Calculated properties

Task: estimate the PBEsol result for TaCrSe2Te2 (P-6m2) (remark: not the ground state).
Answer: density of states within about 0.2 eV of the Fermi level 0.758 states/eV per atom, spin polarisation near the Fermi level 38.29 % and largest spin moment on one atom 2.120 μB

Q: What does PBE+D3(BJ) give for CuAlBr4 (cuprous aluminum tetrabromide) (Cmmm) (remark: doubtful)?
A: The hole mass (harmonic mean over directions) is 1.232 m_e.

Q: What does PET-MAD-S 1.6 (machine-learned potential) give for HgGa5 (P-6m2) (remark: without LO-TO splitting)?
A: The highest zone-center phonon is 150 cm-1.

Q: What does PET-OMat-S (machine-learned potential) give for Ga2Cd3Pt3 (Pmm2) (-0.8% uniaxial strain along [001])?
A: The volume is 18.7 Å³/atom.

Task: estimate the r²SCAN result for NiCoIrSi6 (Imm2).
Answer: theoretical band gap 0.00 eV

Task: estimate the PBE+D3(BJ) result for In4S3Se3 (P2/m) (+1.5% biaxial strain in the (001) plane).
Answer: volume 24.6 Å³/atom

Task: estimate the GW (G0W0 from PBE) result for GaN (P63/mmc).
Answer: theoretical band gap 2.41 eV
As measured, GaN (hexagonal, P63mc) has a band gap of 3.5 eV (0 K).

Task: estimate the PBEsol result for gamma-molybdenum monocarbide (P-6m2).
Answer: density of states within about 0.2 eV of the Fermi level 0.210 states/eV per atom and mean Fermi velocity 5.679 10⁵ m/s

Task: estimate the PBE result for LuYSi2O7 (C2) (remark: doubtful: it includes the strain energy of another functional's geometry).
Answer: formation energy -3.16 eV/atom

Q: What does r²SCAN give for MoNbN2 (P-6m2) (+1.6% uniaxial strain along [0001])?
A: The density of states within about 0.2 eV of the Fermi level is 0.513 states/eV per atom and the mean Fermi velocity is 3.620 10⁵ m/s.

Q: What does PBE0 give for ScCaNH2 (P-6m2)?
A: The theoretical band gap is 2.44 eV.

Q: What does PBE+U give for NbVO4 (Pmn21)?
A: The theoretical band gap is 0.00 eV.

Task: estimate the r²SCAN result for BiPtLu (P-43m) (remark: doubtful: it includes the strain energy of another functional's geometry).
Answer: formation energy -0.88 eV/atom

Task: estimate the PBE result for Sr2HfTiO6 (P4/mmm) (at 15 GPa).
Answer: volume 12.3 Å³/atom

Task: estimate the GW (G0W0 from LDA) result for periclase (magnesium monoxide) (+3% uniaxial strain along [111]).
Answer: theoretical band gap 7.13 eV
Experimentally, unstrained MgO (Fm-3m) has a band gap of 7.8 eV (direct).

Q: What does r2SCAN+rVV10 give for CrMoO5S (Pm)?
A: The volume is 16.7 Å³/atom.

Task: estimate the PET-OMat-S (machine-learned potential) result for In2Al5As5Sb2 (R3m) (remark: without LO-TO splitting).
Answer: highest zone-center phonon 357 cm-1

Task: estimate the PBEsol result for SnSi4Ge5 (I-4) (-1.6% uniaxial strain along [001]).
Answer: volume 22.5 Å³/atom

Task: estimate the r²SCAN result for AuInS3 (C2/c) (remark: doubtful: it includes the strain energy of another functional's geometry).
Answer: formation energy -0.35 eV/atom

Q: What does PBE give for InScN2 (P4/mmm)?
A: The volume is 12.3 Å³/atom.

Q: What does revTPSS give for GaSc2YN4 (Cm)?
A: The hole mass (harmonic mean over directions) is 0.603 m_e.

Q: What does r²SCAN give for BaC8 (Fddd) (remark: doubtful: it includes the strain energy of another functional's geometry)?
A: The formation energy is -0.20 eV/atom.

Q: What does PBE give for Ni5Pd3Ge2Si2 (P3m1)?
A: The density of states within about 0.4 eV of the Fermi level is 0.467 states/eV per atom.

Q: What does PBE give for AlAuAg (R3m) (on the lattice of AgCuAl)?
A: The theoretical band gap is 0.00 eV.

Task: estimate the Vashishta (force field) result for 14H-SiC (P3m1) (+3% biaxial strain in the (10-10) plane).
Answer: energy relative to the unstrained cell 24.05 meV/atom and mean in-plane stress, positive in tension 11.72 GPa

Task: estimate the PET-OMat-S (machine-learned potential) result for Mg3NH3 (Pm-3m).
Answer: lowest optical phonon at the zone centre (negative if imaginary) 178.3 cm⁻¹

Q: What does HSE06 give for a 2D sheet of GaCuBr4?
A: The ionization potential is 6.14 eV.

Task: estimate the LAK result for VWSe4 (P-6m2).
Answer: magnetic moment 0.16 μB/atom

Task: estimate the LDA result for VBC (P-6m2) (on the lattice of MoBC).
Answer: density of states within about 0.2 eV of the Fermi level 0.694 states/eV per atom and mean Fermi velocity 3.464 10⁵ m/s

Task: estimate the r²SCAN result for Mo2SiGe3 (Pm).
Answer: lattice constant a 6.278 Å, lattice constant b 3.428 Å, lattice constant c 8.534 Å, density 7.918 g/cm³, mean distance to the nearest neighbour 2.566 Å and β of the conventional cell 90.12 °

Task: estimate the PBE result for NaRbH2O2 (Pm) (+3% biaxial strain in the (001) plane, other dimensions held).
Answer: lowest optical phonon at the zone centre (negative if imaginary) 45.89 cm⁻¹

Q: What does PBEsol give for FeCr3Si4 (R3) (remark: doubtful)?
A: The largest spin moment on one atom is 0.787 μB.